First-principles data

r²SCAN predicts that Mg4Co3RhSi2 (space group Amm2) has a mean nearest-neighbour (NN) distance of rhodium for a coordination number of 3 of 2.340 Å.
PBEsol predicts that Ca4Mg2CoRh3 (space group C2) has a mean nearest-neighbour (NN) distance of rhodium for a coordination number of 3 of 2.602 Å and a mean nearest-neighbour (NN) distance of cobalt for a coordination number of 3 of 2.561 Å.